DFT results

formula & symmetry & case & theory & remark & result \\
\hline
intermetallic Ag3Al5 & P1, no. 1 & V_Al^0 (site 3 of 5), 32-atom simulation cell & HSE12s & doubtful & N(E) within ~0.4 eV of E_F 0.302 states/eV per atom \\
Pd4Pt2GeSi2 & P1, no. 1 & - & r²SCAN-L & - & N(E) within ~0.4 eV of E_F 0.225 states/eV per atom \\
intermetallic BaMnAl3 & Pm-3m, no. 221 & Ba_Al^0, 40-atom simulation cell & HSE06 & doubtful & N(E) within ~0.4 eV of E_F 0.241 states/eV per atom \\
manganese titanium selenide Mn2TiSe4 & P1, no. 1 & - & r2SCAN & - & N(E) within ~0.4 eV of E_F 0.353 states/eV per atom; DOS spin polarization near E_F 71.63 %; largest single-site spin moment (m_max) 4.430 Bohr magnetons \\
Ta4Mn5Al & P4/mmm & neutral Al vacancy, 40-atom cell & r²SCAN+rVV10 & - & N(E) within ~0.4 eV of E_F 0.478 states/eV per atom; DOS spin polarization near E_F -7.30 %; largest single-site spin moment (m_max) 2.872 Bohr magnetons \\
intermetallic Mg4Au3Bi & R-3m, no. 166 & Pt_Au (8-fold site), 16.7% Pt doping & HSE06 & - & N(E) within ~0.4 eV of E_F 0.258 states/eV per atom \\
strontium platinum nickel silicide Sr2Pt4NiSi3 & P-4m2, no. 115 & Pt_Si^0 (4-fold site), 30-atom simulation cell & PBEsol & - & N(E) within ~0.4 eV of E_F 0.599 states/eV per atom \\
intermetallic Ta8Pt & I4/mmm, no. 139 & V_Ta^0 (14-fold site), 27-atom simulation cell & r²SCAN+SOC & - & N(E) within ~0.4 eV of E_F 0.807 states/eV per atom \\
SnTi4N2O & Amm2, no. 38 & - & PBEsol & - & N(E) within ~0.4 eV of E_F 0.514 states/eV per atom \\
intermetallic NiAg2Cu5 & R3m, no. 160 & Cd_Ag (next to 6 Ag and 6 Cu), 25% Cd doping & r2SCAN & - & N(E) within ~0.4 eV of E_F 0.431 states/eV per atom \\
La6CN2O3 & C2/m & F substituting for O (site 1 of 2), 11.1% F & r2SCAN & - & N(E) within ~0.4 eV of E_F 0.268 states/eV per atom \\
Nb2VN3 & R32 & neutral Nb-on-V antisite, 24-atom cell & r2SCAN & - & N(E) within ~0.4 eV of E_F 0.145 states/eV per atom \\